Within r²SCAN, the (1 1 0) face of Ti2NbZn in Fm-3m, #225 is found to have a work function of 4.20 eV.
The (210) surface of Ac2InTe in P4/mmm was studied in r²SCAN, where its work function equals 3.08 eV.
The (1 1 0) face of La5IrSe4 in I4/m, #87 was studied in r²SCAN, where its work function equals 2.59 eV.
The (1 1 0) face of Pd5Ge2 in C2/c, #15 was studied in RPBE, where its work function equals 4.45 eV.
Within r²SCAN+rVV10, the (11-22) surface of Ti3NiZn2 in P-3m1 is found to have a work function of 3.97 eV.
The (20-1) surface of Co2PdNb4S12 in C2/m (no spin) was studied in r²SCAN, where its work function equals 5.98 eV.
The (01-12) face of Li2Cu3Ga in R-3m, #166 was studied in GGA-PBEsol, where its work function equals 2.96 eV.
The (10-14) face of UZrC2 in R-3m, #166 was studied in r²SCAN+rVV10, where its work function equals 2.62 eV.
The (023) surface of Hf3S in Cmcm was studied in r²SCAN, where its work function equals 4.06 eV.
Within r²SCAN, the (2 0 -1) face of Sc3FeGe3 in C2/m, #12 is found to have a work function of 3.16 eV.
Within r²SCAN, the (1 3 0) face of Sc3CuO in Cmcm, #63 is found to have a work function of 3.29 eV.
The (0 0 1) face of NaAu4Cd2 in I4/mmm, #139 was studied in r²SCAN, where its work function equals 4.11 eV.
The (0 1 0) face of W2Mo in Fmmm, #69 was studied in r²SCAN, where its work function equals 4.77 eV.
Within r²SCAN+rVV10, the (1 0 2) face of chalcopyrite-type CuPN2 is found to have a work function of 5.54 eV.
The (2 1 3) face of Ni2CuIn in I4/mmm, #139 (without spin polarization) was studied in r²SCAN, where its work function equals 4.53 eV.
The (1 0 3) face of YCuSb2 in P4/nmm, #129 was studied in r²SCAN, where its work function equals 4.28 eV.